perovskite-type SrTiO3, (111) film clamped to the lattice of LaNiO3, space group C2/m by r2SCAN+rVV10 (remark: not checked against measurements) => proportion of the valence band edge derived from oxygen states 0.98, normalised weight w_Ti at the conduction band edge 0.93
Sr3Hf2O7 in the Ruddlesden-Popper structure, (001) film at +2% biaxial strain, space group Cmc21 by r2SCAN+rVV10 (remark: not checked against measurements) => proportion of the valence band edge derived from oxygen states 0.95, normalised weight w_Hf at the conduction band edge 0.82, normalised weight w_Sr at the conduction band edge 0.13, normalised weight w_O at the conduction band edge 0.05
perovskite-type LaYO3, stress-free, space group Pnma by r2SCAN+rVV10 (remark: not checked against measurements) => proportion of the valence band edge derived from oxygen states 0.86, proportion of the valence band edge derived from yttrium states 0.08, proportion of the valence band edge derived from lanthanum states 0.06, normalised weight w_La at the conduction band edge 0.63, normalised weight w_Y at the conduction band edge 0.34
Ba4Sn3O10 in the Ruddlesden-Popper structure, stress-free, space group I4/mmm by r2SCAN+rVV10 (remark: not checked against measurements) => proportion of the valence band edge derived from oxygen states 0.99, normalised weight w_Sn at the conduction band edge 0.60, normalised weight w_O at the conduction band edge 0.38